Computed values

When Y2AsSe (Pmmn) is calculated with DFT (PBEsol) (remark: without LO-TO splitting), the ω_max(Γ) is 225 cm^-1.

We ran PET-OMAD-S+D3(BJ) (machine-learned potential) on GaBrI2 (C2/m) (P = 3 GPa) (remark: without LO-TO splitting) and found that its ω_max(Γ) is 291 cm^-1.

When MnIrCoSi (F-43m) (P = 12 GPa) is calculated with HISS (remark: without LO-TO splitting), the ω_max(Γ) is 318 cm^-1.

When SrSc2TiO6 (P-3m1) (lattice fixed to that of SrSc2HfO6) is calculated with PBEsol+DMFT, the long-time d-shell moment in the paramagnet (maximum over sites) is 0.000 μB and the maximum instantaneous local moment of a d shell is 1.141 μB.

We ran DFT-LDA on ZrIn3 (I4/mmm) (ε_biax = -1.2% in the (001) plane) and found that its density of electronic states g(E) within roughly 0.2 eV on either side of the Fermi level is 0.316 states/eV per atom, its average band velocity magnitude at E_F is 6.857 10⁵ m/s, its energy difference ΔE with respect to the unstrained lattice is 4.776 meV per atom and its mean in-plane stress (negative in compression) is -2.823 GPa.

When In3Al2NAs4 (R3m) is calculated with r2SCAN meta-GGA, the average volume per atom is 23.3 Å^3/atom.

When NaIF6 (R-3) is calculated with HLE16 (remark: doubtful), the m_e* is 4.36 m_0.

We ran DFT (PBEsol) on AuCd2GaO4 (I-42m) and found that its average volume per atom is 14.8 Å^3/atom.